Simulation summary

r²SCAN shifted to the HSE06 gap with spin–orbit coupling run on La2GeTe (R3m) finished: ordinary refractive index at 589 nm = 3.65, nc(589 nm) = 3.36
r²SCAN+rVV10 run on TlAgHgTe2 (C2/m) finished: Hg 5d-band center vs. VBM (occupied states) = -7.22 eV, Te 5s electron count per atom (filled states) = 1.8, Te 5s-band center vs. VBM (occupied states) = -11.19 eV, Te 5p electron count per atom (filled states) = 4.6, Te 5p-band center vs. VBM (occupied states) = -2.41 eV